* Co at the Σ9 (114)[1-10] symmetric tilt grain boundary in fcc Cu, 0.92 solute atoms per nm²: RPBE (remark: the same calculation in r2SCAN missed its lab check; a lower structure may exist; the solute's site lies off the boundary plane) segregation energy from its most stable site in bulk Cu (negative if bound) (most stable site) 0.06 eV